Calculated properties

## zinc-blende GaP in F-43m, Pt on Ga's site, charge -2, spin 1/2, about Cs symmetry
r²SCAN on HSE06 geometries results
total spin-up minus spin-down population of the Ga atoms: 0.14 electrons
total spin-up minus spin-down population of the P atoms: 0.48 electrons
total spin-up minus spin-down population of the Pt atoms: 0.38 electrons

## beta-Ga2O3 in C2/m, Li on Ga's site next to Si on Ga's site, charge 0, spin 1/2, on the Ga site with 4 O at a mean 1.84 Å and the Ga site with 4 O at a mean 1.84 Å, about C1 symmetry
PBEsol on HSE06 geometries results
total spin-up minus spin-down population of the Ga atoms: -0.02 electrons
total spin-up minus spin-down population of the Li atoms: 0.00 electrons
total spin-up minus spin-down population of the O atoms: 1.02 electrons
total spin-up minus spin-down population of the Si atoms: 0.00 electrons

## wurtzite gallium nitride in P63mc, Ga-site Si paired with Ga-site Li (SiGa–LiGa), charge state +1, total spin 1, approximate point group C1
PBEsol on HSE06 geometries results
total spin-up minus spin-down population of the Ga atoms: 0.01 electrons
total spin-up minus spin-down population of the Li atoms: 0.04 electrons
total spin-up minus spin-down population of the N atoms: 1.96 electrons
total spin-up minus spin-down population of the Si atoms: 0.00 electrons